Computed values

[LAK on r2SCAN geometries] InGaZnO₄ in the amorphous phase, O atom (bonded to 2 In, 1 Ga and 1 Zn; 2.92 Å from the defect) at interstitial H (charge -1; as H on metal; nearest metals Zn at 1.6 Å, Zn at 1.7 Å, In at 3.2 Å, In at 3.2 Å and Ga at 3.3 Å) (remark: such values missed their lab check; a learned potential made the glass; usually not the lowest form at this charge): C_Q (e²qQ/h) of ¹⁷O = -2.84 MHz